Calculated properties

Calculations on a surface Co atom (bonded to 7 Si, and to Mo of the adsorbate; 0.8 Å below the adsorbate-free surface's top heavy atom) beside intact adsorbed MoOCl4 on bare CoSi2(111), ending in a Si-Co-Si trilayer (coverage 0.91 per nm²) with r²SCAN+rVV10 (remark: partly dissociated, with a bond stretched by over 18%; at best metastable, as a reacted form is lower) yield a smallest bonded Co–Si distance of 2.20 Å, a distance from Co to its farthest bonded Si neighbor of 2.32 Å and a distance from surface Co to the bonded Mo atom of the adsorbate of 2.82 Å.